DFT results

- Co4 In3 Li1 [P4/mmm, #123]: PET-OMat-S (machine-learned potential) frequency of the lowest Γ-point optical mode (negative values denote imaginary frequencies) 66.65 cm^-1
- Al1 Co2 Ge1 Mn2 Ti2 [P-4m2, #115]: PET-OMat-S (machine-learned potential) frequency of the lowest Γ-point optical mode (negative values denote imaginary frequencies) 171.6 cm^-1
- Y2MnPt4As3 [P-4m2]: SevenNet-l3i5 (machine-learned potential) frequency of the lowest Γ-point optical mode (negative values denote imaginary frequencies) -47.58 cm^-1
- Co1 Pd1 Si4 [P4/mmm, #123]: r2SCAN frequency of the lowest Γ-point optical mode (negative values denote imaginary frequencies) 148.5 cm^-1
- Al1 Co2 Ga2 [P-3m1, #164]: HSE06 frequency of the lowest Γ-point optical mode (negative values denote imaginary frequencies) 158.9 cm^-1
- BaPtTeO6 [P312]: MACE-MPA-0 (machine-learned potential) frequency of the lowest Γ-point optical mode (negative values denote imaginary frequencies) 85.93 cm^-1
- Pd1 Pt5 V4 [P4/mmm, #123]: PET-MAD-S 1.6 (machine-learned potential) frequency of the lowest Γ-point optical mode (negative values denote imaginary frequencies) 42.30 cm^-1
- Cd1 O1 Zr3 [Cmcm, #63]: PET-MAD-S 1.6 (machine-learned potential) frequency of the lowest Γ-point optical mode (negative values denote imaginary frequencies) 75.00 cm^-1
- Fe2 Pd1 Pt6 [C2/m, #12]: EAM (force field) frequency of the lowest Γ-point optical mode (negative values denote imaginary frequencies) 65.07 cm^-1
- Br2 Sr2 Te1 [R-3m, #166]: MACE-MPA-0+D3(BJ) (machine-learned potential) frequency of the lowest Γ-point optical mode (negative values denote imaginary frequencies) 54.05 cm^-1
- Mg6 Se1 Te5 [C2/m, #12]: PBEsol frequency of the lowest Γ-point optical mode (negative values denote imaginary frequencies) 63.32 cm^-1
- N2 Si1 Sn1 Ti4 [P-6m2, #187]: HSE06 frequency of the lowest Γ-point optical mode (negative values denote imaginary frequencies) 86.60 cm^-1
- Ge1 In1 Te2 [P4/mmm, #123]: SevenNet-0 (machine-learned potential) frequency of the lowest Γ-point optical mode (negative values denote imaginary frequencies) -66.26 cm^-1
- Ag1 Cu3 Ga3 [I4mm, #107]: MACE-MPA-0 (machine-learned potential) frequency of the lowest Γ-point optical mode (negative values denote imaginary frequencies) 58.38 cm^-1
- O2 Pb1 S2 Sr1 Zn2 [P3m1, #156]: rev-vdW-DF2 frequency of the lowest Γ-point optical mode (negative values denote imaginary frequencies) 44.13 cm^-1
- Mo1 P1 [P6₃/mmc, #194], (0001) biaxial strain, ε∥ = +2%, ε⊥ = 0: LDA frequency of the lowest Γ-point optical mode (negative values denote imaginary frequencies) 171.4 cm^-1